Within rVV10, SiSbSe3 (R-3) is found to have a heat of formation of -0.32 eV per atom.
Within GGA-PBEsol, AgGa2Al3 (C2/m, No. 12) (remark: doubtful) is found to have an electronic density of states near the Fermi level (within about 0.4 eV) of 0.385 states/eV per atom.
Bi replacing Sn (Bi_Sn) (site 1 of 3) in Ba2Ir3AgSn4 (C222, No. 21) (1 in 12) was studied in r2SCAN+SOC (remark: doubtful: it includes the strain energy of another functional's geometry), where its substitution energy equals 0.58 eV.
Within GGA-PBEsol, a (10-11)-oriented surface of LaV6Sn6 (P6/mmm, No. 191) (4.2 Å film) is found to have an electronic density of states near the Fermi level (within about 0.2 eV) of 0.973 states/eV per atom, a spin polarization near the Fermi level of 1.96 % and a maximum local spin moment of 0.498 μB.
Within PET-OMat-S (machine-learned potential), a (10-10)-oriented surface of Ru3CuAl2 (P-3m1, No. 164) (14.5 Å film) is found to have a specific surface energy of 2.10 J m⁻².
A (11-20)-oriented film of NiSnBi (about 8 Å thick (on the ordered crystal's own axes)) was studied in HISS (remark: doubtful), where its electronic density of states near the Fermi level (within about 0.2 eV) equals 0.287 states/eV per atom.
Ta2NiPd11Al2 (I4/mmm, No. 139) was studied in EAM (force field), where its K0 equals 154 GPa.
Sc3Se2S2 (C2/m, No. 12) was studied in r²SCAN, where its electronic density of states near the Fermi level (within about 0.2 eV) equals 0.292 states/eV per atom.